[r2SCAN+SOC] orthorhombic AlZn₂Ag₄ in Cmmm, No. 65 (remark: doubtful): density of states within about 0.4 eV of the Fermi level = 0.259 states/eV per atom
[HSE06] tetragonal Co₂VGe in I4/mmm, No. 139: volume = 11.8 Å³ per atom
[PET-MAD-S 1.6 (machine-learned potential)] orthorhombic AlIr₂Mg₂ in Immm, No. 71: lowest optical phonon at the zone centre (negative if imaginary) = 77.99 cm⁻¹
[LDA] Fe3IrSi4 in R3, neutral Fe-on-Ir antisite, 32-atom cell, from the pure elements (remark: doubtful: it includes the strain energy of another functional's geometry): defect formation energy = -0.15 eV